gaseous AlBr3(thf), name: tribromo(tetrahydrofuran)aluminium by ωB97M-V without VV10//ωB97X-D3(BJ) → permanent electric dipole moment 7.39 D
gaseous SrBr2, name: strontium dibromide by ωB97M-V without VV10//ωB97X-D3(BJ) → permanent electric dipole moment 2.28 D
an isolated pair of neutral He and Mo atoms, lowest electronic state found, positive if the Mo end is positive by scalar-relativistic r²SCAN → net electric dipole at a pair distance of 0.07 Å 0.37 D, net electric dipole at a pair distance of 0.1 Å 0.29 D, net electric dipole at a pair distance of 0.125 Å 0.30 D, net electric dipole at a pair distance of 0.15 Å 0.33 D, net electric dipole at a pair distance of 0.2 Å 0.37 D, net electric dipole at a pair distance of 0.25 Å 0.41 D
an isolated pair of neutral Be and Hg atoms, lowest electronic state found, positive if the Hg end is positive by scalar-relativistic r²SCAN → net electric dipole at a pair distance of 1 Å 0.17 D, net electric dipole at a pair distance of 1.1 Å 0.46 D, net electric dipole at a pair distance of 1.2 Å 0.66 D, net electric dipole at a pair distance of 1.3 Å 0.79 D, net electric dipole at a pair distance of 1.4 Å 0.88 D, net electric dipole at a pair distance of 1.5 Å 0.93 D
gaseous SiI3 by PBE0-D3(BJ) → total dipole moment 0.14 D, energy of the highest occupied molecular orbital -6.54 eV, theoretical E$_{LUMO}$ − E$_{HOMO}$ 2.72 eV, zero-point vibrational energy 7.8 kJ/mol, standard absolute molar entropy, 298 K 375 J/(mol K), harmonic vibrational frequency of the most intense IR band 397 1/cm
gaseous Zn(OOH)Cl by ωB97X-D3(BJ) → magnitude of the dipole moment 1.51 D
gaseous InH3(OMe2) by PBE0-D3(BJ) → total dipole moment 3.69 D, energy of the highest occupied molecular orbital -7.43 eV, theoretical E$_{LUMO}$ − E$_{HOMO}$ 6.93 eV, zero-point vibrational energy 261.0 kJ/mol, standard absolute molar entropy, 298 K 371 J/(mol K), harmonic vibrational frequency of the most intense IR band 1780 1/cm
gaseous Hf(OSiH2OSiH2OSiH2CH3)(CH3)Cp2 by ωB97X-D3(BJ) → magnitude of the dipole moment 2.55 D